Computed values

Calculations on the (100) surface of Cs2SnCl3Br (I4mm) (11.0 Å film) with HISS+SOC yield a computed minimum direct energy gap of 3.402 eV.
With HISS, we obtain for a (112̄0) slab of SrMg₂Rh (R3m, #160) (6.9 Å thin film) a DOS near E_F (about ±0.2 eV) of 0.472 states/eV per atom.
Calculations on an Al_Zn center (site 4 of 4) in Mg₂Zn₄SSe₅ (P3m1, #156) (25% Al doping) with DFT (PBEsol) (remark: doubtful) yield a total spin moment m_s of the cell of 0.123 μB and a max. atomic spin moment m_s of 0.032 μB.
With HSE06 hybrid DFT, we obtain for Zn substituting for Cu in BaYCuTe3 (Cmcm) (25% Zn) a computed maximum gap around the Fermi energy of 1.211 eV and a computed E_LUMO − E_HOMO of 0.000 eV.